DFT results

H⁻ formation from gaseous C2H5Br by electron-induced ion-pair dissociation, leaving a rearranged CH2BrCH2⁺ fragment, parent molecule: bromoethane by r2SCAN-D4//ωB97X-D3(BJ) (remark: not checked against measurements) => thermochemical threshold energy at 0 K 11.07 eV